First-principles data

the T′-phase lanthanum cuprate (103) surface (outermost layer a half-occupied layer of O, subsurface O and La, from the bulk band edges) was studied in DFT-r2SCAN, where its E_vac − E_CBM equals 5.06 eV.